We ran r²SCAN + spin-orbit coupling on monoclinic Bi3AsS6 (P2_1/m, no. 11) (remark: The undoped crystal's own electrons and holes change the coefficient by 10 μV/K or more up to 10¹⁸ per cm³ at 600 K and up to 10²⁰ at 900 K, and the second set's often at heavier doping and lower temperature too. Those values, of which some even have their sign reversed, hang on the gap, and on giving electrons and holes the same relaxation time. r2SCAN usually makes a gap too narrow. HSE06 gives these bands a gap of 0.95 eV) and found that its undoped Seebeck coefficient with scattering by density of states (300 K) is -1015 μV/K.
When Fe replacing Zr (FeZr) in tetragonal SrZrO3 (I4/mcm, no. 140) (at the allowed chemical potentials that minimize its formation energy) is calculated with r²SCAN with HSE06 band edges (remark: further charges may be stable; The perfect crystal gains by a distortion that a defect or a carrier set off in another calculation, so it is probably unstable at 0 K, and these numbers are for the undistorted form), the formation energy with Fermi level at valence band top (charge +2) is -1.93 eV, the formation energy with Fermi level at valence band top (charge +1) is -1.05 eV and the formation energy with Fermi level at valence band top (charge 0) is 0.83 eV.
We ran r2SCAN on Ir-193 Mossbauer data on tetragonal SrCaIr2Si2 (P4mm, no. 99) and found that its quadrupole splitting (Ir) is 1.02 mm/s, its field gradient Vzz (Ir) is 6.50 ×10²¹ V/m² and its field gradient's asymmetry (Ir) is 0.36.
When hole transport in orthorhombic Sm(OH)2Cl (Pnma, no. 62) is calculated with HSE06, the highest power factor over relaxation time (300 K) is 8.3 ×10¹⁰ W/(m K² s), the highest power factor over relaxation time (600 K) is 22 ×10¹⁰ W/(m K² s) and the highest power factor over relaxation time (900 K) is 33 ×10¹⁰ W/(m K² s).
When Cl replacing O (ClO) in triclinic Ba2BiO4 (P1, no. 1) (Wyckoff 1a (0.63, 0.63, 0.18), at the chemical potential limit that most favors the defect) is calculated with r²SCAN with HSE06 band edges, the formation energy with Fermi level at valence band top (charge +1) is 1.19 eV.
When monoclinic CoCrSe4 (C2/m, no. 12) is calculated with r²SCAN + spin-orbit coupling, the orbital moments (spins along [1 0 0.77], Co) is 0.016 μB, the orbital moments (spins along [1 0 0.77], Cr) is -0.011 μB, the orbital moments (spins along b, Co) is 0.013 μB and the orbital moments (spins along b, Cr) is -0.010 μB.
When electrons as charge carriers in monoclinic KAu(SO4)2 (C2/c, no. 15) is calculated with HSE06 + spin-orbit coupling (remark: The electrons are so heavy that they may hop rather than move in bands, which the calculation assumes), the highest power factor over relaxation time (600 K) is 15 ×10¹⁰ W/(m K² s).
We ran r2SCAN on Mg3Ir3Zn2B (P-62m) and found that its quadrupole coupling size (Ir) is 77.6 MHz and its highest NQR line (Ir) is 42.7 MHz.
We ran r²SCAN + spin-orbit coupling on tetragonal Rh2Pt9Ag (P4/mmm, no. 123) and found that its orbital moments (spins along c, Rh) is -0.010 μB and its orbital moments (spins along a, Rh) is 0.023 μB.
When a Sb monovacancy (VSb) in orthorhombic Sr2MgSb2 (Cmc2_1, no. 36) (Wyckoff site 4a, x = 0, y = 0.44, z = 0.79) is calculated with DD-RSH-CAM, the transition level above valence band (+2/+1) is 0.54 eV, the transition level below conduction band (+2/+1) is 0.94 eV, the transition level above valence band (+1/0) is 1.42 eV and the transition level below conduction band (+1/0) is 0.05 eV.
We ran r2SCAN on monoclinic Pd3AuZn6 (P2_1/m, no. 11) and found that its field gradient Vzz (Au) is -5.85 ×10²¹ V/m², its field gradient's asymmetry (Au) is 0.07, its quadrupole coupling size (Au) is 77.4 MHz and its highest NQR line (Au) is 38.7 MHz.
We ran r2SCAN on monoclinic Ag2B2SeS3 (C2, no. 5) and found that its rms displacement at 298 K (Ag, a) is 0.156 Å, its rms displacement at 298 K (Ag, b) is 0.149 Å, its rms displacement at 298 K (Ag, c) is 0.127 Å, its rms displacement at 298 K (B, a) is 0.088 Å, its rms displacement at 298 K (B, b) is 0.088 Å and its rms displacement at 298 K (B, c) is 0.090 Å.
When trigonal NiRhZn (P-3m1, no. 164) is calculated with r²SCAN + spin-orbit coupling, the orbital moments (spins along c, Rh) is 0.014 μB and the orbital moments (spins along a, Rh) is 0.026 μB.
We ran r2SCAN on cubic Cu3AuSn (P2_13, no. 198) and found that its quadrupole coupling size (Au) is 21.6 MHz and its highest NQR line (Au) is 10.8 MHz.
When Sb2Se2S (R-3m) is calculated with r²SCAN + spin-orbit coupling (remark: The undoped crystal's own electrons and holes change the coefficient by 10 μV/K or more up to 10¹⁸ per cm³ at 300 K, up to 10¹⁹ at 600 K and up to 10²⁰ at 900 K, and the second set's often at heavier doping and lower temperature too. Those values hang on the gap, and on giving electrons and holes the same relaxation time. r2SCAN usually makes a gap too narrow. HSE06 gives these bands a gap of 0.18 eV), the undoped Seebeck coefficient (600 K) is 3 μV/K.
When trigonal Ti3NbMn8 (P3m1, no. 156) is calculated with r2SCAN, the energy above hull is 1 meV/atom.
We ran r²SCAN + spin-orbit coupling on WFeCo2 (P4/mmm) and found that its magnetic anisotropy constant is -0.96 MJ/m³ and its magnetic anisotropy energy is -0.28 meV per magnetic atom.
When a Sb monovacancy (VSb) in double perovskite Ba2DySbO6 is calculated with r²SCAN with HSE06 band edges, the unpaired electrons (charge +1) is 2.
When TiCoCuGa (F-43m) is calculated with r²SCAN + spin-orbit coupling, the orbital moments (spins along [1 −1 1], Ti) is -0.011 μB.
When Ni5Pt6Al (C2/m) is calculated with r²SCAN + spin-orbit coupling, the orbital moments (spins along b, Al) is -0.006 μB and the orbital moments (spins along [0.12 0 1], Al) is -0.001 μB.
When Ir-193 Mossbauer data on hexagonal Ba3HfIr2O9 (P6_3/mmc, no. 194) is calculated with r2SCAN, the quadrupole splitting (Ir) is 6.51 mm/s, the field gradient Vzz (Ir) is 42.2 ×10²¹ V/m² and the field gradient's asymmetry (Ir) is 0.00.
When triclinic Ba2Fe3O8 (P-1, no. 2) is calculated with r²SCAN+U, the electron mass (at 12° from [110]) is 1.6 m_e, the electron mass (at 9° from [1−10]) is 5.6 m_e and the electron mass (at 10° from the normal to the ab plane) is 14 m_e.
We ran r2SCAN on Ir-193 Mossbauer data on hexagonal YIr3Al2 (P6/mmm, no. 191) and found that its quadrupole splitting (Ir) is 4.00 mm/s, its field gradient Vzz (Ir) is 23.6 ×10²¹ V/m² and its field gradient's asymmetry (Ir) is 0.78.
When electrons in Cs2(N3)Br (P4/mbm) is calculated with HSE06 + spin-orbit coupling, the highest power factor over relaxation time (with a coefficient of at least 100 microvolt per K, 300 K) is 6.7 ×10¹⁰ W/(m K² s).
We ran r2SCAN on Ag (R-3m) and found that its width of hyperbolic range is 0.00 eV.
We ran r²SCAN+rVV10 with HSE06 band edges on 1L BiOI on a VS2 electrode (remark: this method failed a lab check: a barrier's change between two contacts, against spectra) and found that its electron barrier is 0.70 eV.
When monoclinic AgMnO4 (P2_1/c, no. 14) is calculated with HSE06 + spin-orbit coupling, the undoped Seebeck coefficient (best conducting, 600 K) is 350 μV/K and the undoped Seebeck coefficient (third, 600 K) is 671 μV/K.
When cubic Pd16S7(110) with a fcc Ag(111) overlayer is calculated with r²SCAN+rVV10 (remark: the work of separation and contact potential missed their lab checks), the contact potential is -0.66 eV.
We ran r²SCAN + spin-orbit coupling on tetragonal MoMn2Pt9 (P4/mmm, no. 123) and found that its magnetic anisotropy constant is 0.15 MJ/m³ and its magnetic anisotropy energy is 0.082 meV per magnetic atom.
When Ba2PtAl2 (R-3m) is calculated with r2SCAN, the cohesive energy is 4.05 eV/atom, the states at Fermi level is 0.59 per eV per atom, the unenhanced Sommerfeld coefficient is 7.00 mJ/(mol K²) and the formation energy with spin-orbit coupling is -0.656 eV/atom.
When the 197Au Mössbauer spectrum of Sr2AuAl3 (Fmmm) is calculated with r2SCAN, the quadrupole splitting (Au) is 4.88 mm/s, the field gradient Vzz (Au) is 46.0 ×10²¹ V/m² and the field gradient's asymmetry (Au) is 0.04.
When orthorhombic Ba3Pd (Imm2, no. 44) is calculated with r²SCAN+rVV10, the states at the Fermi level per eV per atom of its element (Ba 5d) is 0.64 and the states at the Fermi level per eV per atom of its element (Pd 4d) is 0.050.